Calculated properties

## H solute at the 52.2° asymmetric (3 4̄ 0)/(2 1̄1 10) boundary, Σ75, in FCC Rh, energetically lowest configuration sampled, 3.69 solute atoms per square nanometre
r2SCAN results
remark: not checked against measurements
segregation energy from its most stable site in bulk Rh (negative if bound) (mean per solute atom): -0.39 eV